First-principles data

With r²SCAN+rVV10, we obtain for Se incorporated on the S sublattice (4-fold site) in LaScNiS3 [P21/m] (1 in 12) a substitutional energy of 0.54 eV.

Calculations on a nanosheet of HfPt3S8 [C2/m] (1 layer) with r²SCAN+D3(BJ) yield a cleavage energy of 0.36 J/m^2.

With hybrid DFT (HSE06), we obtain for the Sc2Ag3Ga2(110) surface [Cmmm] (12.0 Å film) (remark: doubtful: the differences between the cells may be largely numerical noise or rounding) a workfunction of 3.81 eV.

With HISS, we obtain for CaCoO [P42/mmc] (remark: doubtful: the run may have ended in a false, metastable or unconverged electronic or spin state) a calculated band gap of 0.00 eV.